According to mBEEF, Tl4C2Se5S in No. 1 (remark: doubtful) has a CBM effective mass of 1.72 m0.
At the WC level, Zr2Au2AlGa in No. 115 shows a CBM effective mass of 0.33 m0.
At the rev-vdW-DF2 level, SrMg2I6 in No. 12 shows a CBM effective mass of 0.32 m0.
According to mTASK, an isolated sheet of In2S3 in No. 8 (1L) (remark: doubtful) has a CBM effective mass of 0.40 m0.